Simulation summary

Si (silicon), scandium at a substitutional site, defect charge +1, Sc relaxes away from the ideal site by HSE06 (remark: rough, as its electronic state depends on the k-points; rough, as it relaxed to another structure than r2SCAN's; that move may be an artifact of one k-point; rough, as its distortion may be an artifact of one k-point) → shortest Sc–Si distance among the neighbors of Sc and of its initial site 2.56 Å, Sc–Si bond-stretching force constant (closest Si atom among the neighbours of Sc and of its original site) 6.0 eV/Å², Sc–Si distance for the 2nd nearest Si atom among the neighbors of Sc and of its initial site 2.58 Å, Sc–Si stretching force constant for the 2nd nearest Si atom among the neighbors of Sc and of its initial site 5.3 eV/Å², d(Sc–Si) for the 3rd closest Si neighboring Sc or its starting site 2.72 Å, Sc–Si stretching force constant for the 3rd nearest Si among the neighbors of Sc and of its initial site 4.9 eV/Å²